According to PBEsol, Ba2Na2SeSF2 in Imma has a volume of 22.8 Å³ per atom.

At the GW (G0W0 from r²SCAN) level, BaAg2HfSe4(001) surface in I222 (slab thickness = 4.2 Å) shows a calculated smallest direct gap of 4.774 eV.

At the PBEsol level, CsBaIrH6(110) surface in F-43m (slab thickness = 11.7 Å) shows a surface energy of 0.22 J/m².

At the r2SCAN level, Rh2Cu2Zn3(0001) surface in R-3m (slab thickness = 6.0 Å) shows a mean distance to the nearest neighbour of 2.438 Å, a distance between the film's outermost nuclei of 4.734 Å and a shortest distance between two atoms of 2.367 Å.

At the PBEsol level, Al substituting for Si in Fe4IrCoSi2 in P-4m2 (1 in 8) shows a substitution energy of 0.08 eV.

At the PBEsol level, U3O8(100) surface in Cmmm (slab thickness = 3.5 Å) shows a largest spin moment on one atom of 0.649 μB.

According to vdW-DF-C09, Ba2PI(11-20) surface in R-3m (slab thickness = 7.0 Å) has a calculated band gap of 0.75 eV.

When undoped Al4C3 (R-3m) is measured, the band gap is 2.0 eV (approximate value). At the HSE06 level, Bi substituting for Al (site 1 of 2) in rhombohedral Al4C3 in R-3m (1 in 28) shows a calculated widest gap near the Fermi level of 1.847 eV and a calculated gap between filled and empty levels of 0.144 eV.

At the PBEsol level, Ti2Pd5Cu in I4/mmm shows a lattice constant a of 5.499 Å, a lattice constant c of 7.508 Å, a density of 10.11 g/cm³, a mean distance to the nearest neighbour of 2.702 Å and a mean distance from Ti to its 12 nearest neighbours of 2.718 Å.

At the rMS-RPBEl level, a neutral Pd_Sb center in PdPtSb2 in P-3m1 (periodic cell with 36 atoms) shows a density of states within about 0.4 eV of the Fermi level of 0.496 states/eV per atom.

According to r2SCAN, a neutral Cu_Pt center (site 4 of 5) in Pt5Cu6 in P1 (periodic cell with 33 atoms) has a mean outward shift of the defect site's first shell of neighbours of -0.034 Å and a largest shift of a host atom of 0.073 Å.

At the rMS-RPBEl level, KMoPO5Cl(100) surface in P4/nmm (slab thickness = 6.4 Å) shows an electron affinity of 3.38 eV.

According to HSE06, the (010) surface of TiVO4 in Imm2 (3.8 Å film) (remark: doubtful) has a largest spin moment on one atom of 0.767 μB.

According to HSE06, Ba2MgBi2 in Ibam has a volume of 39.7 Å³ per atom.

At the vdW-DF2 level, the (010) surface of HfNb2IrO8 in Cmmm (10.2 Å film) (remark: doubtful: it includes the strain energy of another functional's geometry) shows a surface energy of 0.77 J/m².

In the lab, undoped YN (Fm-3m) shows a band gap of 1.5 eV. According to r²SCAN+rVV10, Ir substituting for Y in rock-salt YN in Fm-3m (1 in 16) has a calculated widest gap near the Fermi level of 1.216 eV and a calculated gap between filled and empty levels of 1.216 eV.